When tetragonal LaSbSm (I4/mmm) is calculated with DFT (r2SCAN), the E_form is -1.03 eV per atom.

We ran r2SCAN+rVV10 on Sr2Sn (Fm-3m) and found that its E_form is -0.74 eV per atom.